Computed values

r²SCAN run on Ru4Rh3Co5 (P3m1), Pd substituting for Ru (site 1 of 4), 25% Pd finished: a = 2.650 Å, c lattice constant = 25.17 Å, mean distance between the dopant and its 12 nearest neighbours = 2.678 Å, ΔV/V (per-atom volumes) = 1.002 %